r2SCAN+rVV10 run on AlN with dual cation substitution by B (8.33%) and Lu (8.33%) in the layered-hexagonal (h-BN-type) phase, layers held planar, stress-free, one quasi-random Al40B4Lu4N48 cell (remark: not checked against measurements) finished: total energy relative to the wurtzite structure = 261.9 meV per formula unit
LDA run on B1-phase Al0.75Sc0.25N with In occupying 12.5% of cation sites, stress-free, one quasi-random Al30Sc12In6N48 cell (remark: the same calculation in r2SCAN+rVV10 missed its lab check) finished: total energy relative to the wurtzite structure = 147.8 meV per formula unit
LDA run on zb-ZnO:Mg with Mg on 50% of cation sites, stress-free, one quasi-random Zn24Mg24O48 cell (remark: not checked against measurements) finished: total energy relative to the wurtzite structure = 23.2 meV per formula unit
r2SCAN+rVV10 run on GaN with dual cation substitution by Zn (4.17%) and Ti (4.17%) in the layered-hexagonal (h-BN-type) phase, layers held planar, stress-free, one quasi-random Ga44Zn2Ti2N48 cell (remark: not checked against measurements) finished: total energy relative to the wurtzite structure = 436.0 meV per formula unit
r2SCAN+rVV10 run on B1-phase Al0.67Sc0.33N with Lu occupying 12.5% of cation sites, stress-free, one quasi-random Al26Sc16Lu6N48 cell (remark: this method missed its lab check) finished: total energy relative to the wurtzite structure = 94.9 meV per formula unit
LDA run on Ca+Hf co-substituted rocksalt Al0.75Sc0.25N (cation-site fractions: 2.08% Ca, 2.08% Hf), stress-free, one quasi-random Al34Sc12HfCaN48 cell (remark: the same calculation in r2SCAN+rVV10 missed its lab check) finished: total energy relative to the wurtzite structure = 59.4 meV per formula unit
r2SCAN run on B1-phase AlN with B occupying 8.33% of cation sites, stress-free, one quasi-random Al44B4N48 cell (remark: the same calculation in r2SCAN+rVV10 missed its lab check) finished: total energy relative to the wurtzite structure = 411.7 meV per formula unit
LDA run on Zn0.67Mg0.33O with 12.5% cation-site Ga doping compensated by 6.25% cation-site vacancies in the layered-hexagonal (h-BN-type) phase, layers held planar, stress-free, one quasi-random Zn23Mg16Ga6O48 cell (remark: not checked against measurements) finished: total energy relative to the wurtzite structure = 3.2 meV per formula unit